amorphous InZnO_x (In/Zn = 5/1), O atom (bonded to 3 In; 3.40 Å from the defect) at interstitial H (charge -1; as H on metal; nearest metals In at 1.9 Å, In at 2.0 Å, In at 2.7 Å, In at 2.9 Å and In at 3.4 Å)
functional: HSE06 on r2SCAN geometries
remark: such values missed their lab check; a learned potential made the glass; usually not the lowest form at this charge; includes a lasting rearrangement of the glass
¹⁷O quadrupole coupling constant (C_Q): 5.78 MHz

gas-phase ion-pair formation e⁻ + AlCpCl2 → AlCpCl⁺ + Cl⁻ + e⁻
functional: PBE0-D3(BJ)//ωB97X-D3(BJ)
remark: not checked against measurements
thermochemical threshold at 0 K: 7.14 eV

aqueous ligand substitution [Sb(OH)4]⁻ + H4SiO4 → [Sb(H2SiO4)(OH)2(H2O)]⁻ + H2O, ligand, in any protonation state: silicate
functional: ωB97M-V/SMD//B3LYP-D4 with 12 explicit outer waters plus a DLPNO-CCSD(T) correction found without them
remark: not checked against measurements, and ωB97M-V/SMD's mean absolute error on binding constants is 1.8 log units
log10 equilibrium constant (25 °C): 4.3

gas-phase dissociative ionization e⁻ + RhMe(CO)2 → Rh(CO)2 + CH3⁺ + 2 e⁻
functional: ωB97M-V//ωB97X-D3(BJ)
remark: not checked against measurements
thermochemical threshold at 0 K: 12.01 eV

CoCp2 adsorbed on amorphous InGaZnO4 with 6.9 OH per nm², coverage 0.86 per nm², intact
functional: r2SCAN+rVV10
remark: the gap nearly closes, so it's sensitive to the cell and method; one small patch, and a learned potential made the glass; the surface is metastable, as it has a lower form
slab deformation energy: 0.18 eV
deformation energy of the adsorbate: 0.06 eV
interaction energy of the strained adsorbate and surface in the distortion/interaction analysis: -1.28 eV
non-local dispersion part of the adsorption energy: -0.52 eV

wurtzite gallium nitride [P63mc], platinum on the gallium site (PtGa)
functional: G₀W₀@r2SCAN + r2SCAN relaxation energies
remark: spin-orbit coupling matters here, and is left out; less sure for a partly filled d or f shell; a charge may not be stable; an unsure finite-size correction; the host's gap may be too narrow; not converged with the cell's size; not checked against measurements
(+3/+2) defect level above the top of the valence band: -0.02 eV

the gas-phase dissociation Ga(OSiH3) → Ga + SiH3O
functional: CCSD(T)//ωB97X-D3(BJ)
remark: not checked against measurements
dissociation energy at 0 K: 5.12 eV

(0001)-oriented wurtzite-type Ga0.67Sc0.33N between Mo-terminated MoN(0001) electrodes at zero bias, 8 cation planes thick, ordered alloy with zigzag chains of the rarer cation, NiAs-type MoN strained to fit the film, single domain, planes counted from the interface that the polarization points away from
functional: r2SCAN+rVV10
remark: not checked against measurements; an interface reacted
mean Bader charge per cation in cation plane 1: 1.04 e
mean Bader charge per cation in cation plane 2: 1.66 e
mean Bader charge per cation in cation plane 3: 1.70 e
mean Bader charge per cation in cation plane 4: 1.70 e
mean Bader charge per cation in cation plane 5: 1.70 e
mean Bader charge per cation in cation plane 6: 1.70 e

vacant O site in amorphous In–Ga oxide (In:Ga = 1:1), 32 sampled sites that can trap electrons, Fermi level at the conduction band minimum
functional: HISS
remark: a learned potential made the glass; not checked against measurements
percentage of sites whose stable charge state is +2: 50 %
percentage of sites whose stable charge state is 0: 50 %

amorphous SiO2 (densified), one He atom, at one cell's lowest site, centred 2.64 Å from the nearest atom of the undisturbed glass, closest contact He to O 2.68 Å, at rest
functional: r2SCAN+rVV10
remark: the glass is a bond-switching model
rigid-host harmonic ω_max of the guest: 250 cm-1
2nd highest harmonic frequency of the guest (host atoms fixed): 170 cm-1
3rd highest harmonic frequency from the guest-only partial Hessian: 140 cm-1

the gas-phase protolysis RhCl(CO)2 + HCOOH → Rh(HCOO)(CO)2 + HCl
functional: transition-state theory with Eckart tunneling on ωB97M-V//ωB97X-D3(BJ)
remark: this method missed its lab check on rates; overstated, as the saddle lies below the reactants
log10 rate constant (cm3 molecule-1 s-1, 100 °C, high-P limit): -11.0
log10 rate constant (cm3 molecule-1 s-1, 200 °C, high-P limit): -11.9
log10 rate constant (cm3 molecule-1 s-1, 300 °C, high-P limit): -12.4
log10 rate constant (cm3 molecule-1 s-1, 400 °C, high-P limit): -12.8

the reaction Ti(NH3)(Cp)* → Ti(NH3)* + (Cp)* on N/Ti-terminated TiN(100)
functional: optB88-vdW//rev-vdW-DF2
remark: this method puts whole depositions too far uphill
ΔEr (each adsorbed species calculated separately): 1.62 eV

P42/nmc Hf0.5Zr0.5O2 containing 6.25 cation% La, 3.12 cation% Ti and compensating vacancies on 1.56% of O sites, stress-free, one quasi-random Zr15Hf14La2TiO63 cell
functional: DFT (PBEsol)
remark: not checked against measurements; the tetragonal cell is distorted, and is tetragonal only on average
average high-frequency dielectric constant ε∞: 5.34

reaction 11/3 TiSi2(s) + Ti(N(CH3)2)4(g) → 22/3 SiC(s) + 2/3 TiC(s) + 4 TiN(s) + 12 H2(g)
functional: rev-vdW-DF2
remark: this method missed its lab check, putting depositions too far uphill
E_elec(products) − E_elec(reactants): -8.92 eV
ΔG_rxn (200 °C, each gas at 1 bar): -16.74 eV
ΔG_rxn (300 °C, each gas at 1 bar): -17.83 eV
ΔG_rxn (400 °C, each gas at 1 bar): -18.94 eV

pristine rhodium (111) substrate, C atom (in CO; bonded to O, and to 3 Rh of the surface) of reacted COS (split into CO (on Rh) and S (on Rh)), coverage 1.01 per nm²
functional: PBEsol ΔSCF on r2SCAN+rVV10 geometries
remark: not checked against measurements; other products may be lower
XPS chemical shift of C 1s vs. C bonded to O and S in the free COS molecule, corrected by adding the adsorbate-free surface's work function: -4.57 eV

clean, fully strained Si0.25Ge0.75(001)-2×1, lattice-matched in plane to Si (strain −3.0%), reaction SiH2Cl2(g) → SiHCl2* + H* (dissociative adsorption) at the two atoms of one dimer (bare Si and bare Si), 2.36 nm² cell
functional: HSE06-D3(BJ)//r2SCAN+rVV10
remark: r2SCAN+rVV10 missed its lab check on barriers; one random arrangement of the alloy
Ea from the adsorbed state: 0.20 eV
ETS relative to separated reactants: -0.33 eV
reverse barrier height Eb,rev: 2.12 eV
overall barrier height, largest energy difference between any state and a later, higher one: 0.20 eV